At the r2SCAN+rVV10 level, acetic acid adsorbed on GaN(0001), with three Cl for every four top Ga atoms (coverage 0.95 per nm², intact) (remark: the slab has an unscreened polarization field; a bond of the surface opens) shows a shortest bond from adsorbate O to surface Ga of 1.88 Å, a shortest hydrogen bond (O-H···Cl, from the adsorbate's H to the acceptor) of 1.96 Å, a largest change in C-O bond length on adsorption of -0.070 Å, a largest change in O-H bond length on adsorption of 0.031 Å and a largest change in C-C bond length on adsorption of -0.013 Å.